Computed values

| Formula | Case | Method | Remark | Result |
|---|---|---|---|---|
| clean (111) surface of copper | F atom (in F5Mo; bonded to Mo, and to Cu of the surface; F-Mo 2.04 Å, F-surface Cu 2.09 Å; one of 2 alike) of the adsorbed product of the step MoF6 → MoF5* + F*, areal coverage of 1.14 per square nanometer | RPBE ΔSCF on r²SCAN+rVV10 geometries | not checked against measurements; may be in another magnetic state; the product may have lower forms | core-level F 1s binding-energy shift (relative to F bonded to Mo in gaseous MoF6, after adding the adsorbate-free surface's work function) -5.28 eV |
| hydroxylated monoclinic HfO<sub>2</sub>(001) surface (7.6 bridging OH/nm²) | F atom (bonded to B, and to Hf of the surface) of intact adsorbed BF3, areal coverage of 0.95 per square nanometer | r²SCAN ΔSCF on r²SCAN+rVV10 geometries | not checked against measurements | core-level F 1s binding-energy shift (relative to F bonded to B in gaseous BF3) -3.48 eV; initial-state part of the F 1s shift (relative to F bonded to B in gaseous BF3) -1.09 eV; final-state (screening) part of the F 1s shift (relative to F bonded to B in gaseous BF3) -2.39 eV |